Simulation summary

* BaCe(AsO<sub>4</sub>)<sub>2</sub> (P-3): r2SCAN calculated min. direct gap 1.81 eV
* C<sub>15</sub>H<sub>19</sub>ClO<sub>3</sub> (P-1): r²SCAN+rVV10 electron effective mass at 2° from the a axis 4.7 m₀, electron effective mass along a direction 12° from [01−1] 47 m₀
* Cs<sub>2</sub>RbSeF (P4/mmm): r²SCAN+rVV10 minimum Rb–F interatomic distance 2.70 Å, minimum Cs–F interatomic distance 2.81 Å, minimum Cs–Se interatomic distance 3.90 Å
* Ba<sub>6</sub>Y<sub>3</sub>Cu<sub>9</sub>O<sub>20</sub> (P-1): r2SCAN E<sub>f</sub> -2.08 eV atom⁻¹